When Ga$_{3}$CuMg$_{2}$ (space group #25) is calculated with r²SCAN+rVV10, the cell volume per atom is 16.8 Å^3/atom. We ran DFT (PBEsol) on Ca$_{2}$SrBaSb$_{2}$O (space group #107) and found that its computed E$_{g}$^dir is 0.531 eV. When SnZnLa$_{2}$ (space group #25) is calculated with HSE06 hybrid DFT, the density of electronic states g(E) within roughly 0.2 eV on either side of the Fermi level is 0.453 states/eV per atom, the average Fermi velocity is 3.253 10⁵ m/s, the G$_{H}$ is 24.74 GPa, the aggregate Young's modulus Y (VRH) is 63.35 GPa, the Poisson's ratio (Hill) is 0.280 and the longitudinal sound velocity v$_{l}$ (polycrystalline) is 3.494 km s⁻¹. We ran DFT (PBEsol) on ordered Hf$_{0.5}$Ti$_{0.5}$N (space group #51) (remark: without LO-TO splitting) and found that its maximum zone-center phonon frequency (no LO-TO splitting) is 732 cm^-1. When ordered KAuSe$_{0.5}$S$_{1.5}$ (space group #38) is calculated with HSE06 hybrid DFT (remark: doubtful: it includes the strain energy of another functional's geometry), the ΔE$_{mix}$ vs. P4/mbm KAuSe$_{2}$ and P4/mbm KAuS$_{2}$ is 4.546 meV per atom. We ran HISS+SOC on ordered Mg$_{0.25}$Cd$_{0.75}$S$_{0.5}$Te$_{0.5}$ (space group #42) and found that its computed band gap is 1.81 eV. We ran r2SCAN meta-GGA on HfTi$_{5}$CN$_{5}$ (space group #156) and found that its E$_{form}$ is -1.78 eV/atom. When WScO$_{4}$ (space group #65) (at the lattice parameters of DyWO$_{4}$) is calculated with DFT (PBEsol), the avg. NN distance r$_{NN}$ is 2.031 Å and the average Sc-site bond length (6 nearest neighbors) is 2.203 Å. We ran HSE06 hybrid DFT on AlWNb$_{2}$C$_{2}$ (space group #186) (remark: doubtful: it includes the strain energy of another functional's geometry) and found that its E$_{form}$ is -0.47 eV/atom. We ran MACE-MPA-0 (machine-learned potential) on TaTiLaO$_{6}$ (space group #163) and found that its cell volume per atom is 13.8 Å^3/atom. When Sc2ZrGa (space group P4/mmm) is calculated with SG4 (remark: doubtful), the Drude ħω_p (c-axis component) is 2.888 eV. When NiIr$_{2}$Ba (space group #160) is calculated with DFT (PBEsol), the E$_{form}$ is -0.08 eV/atom.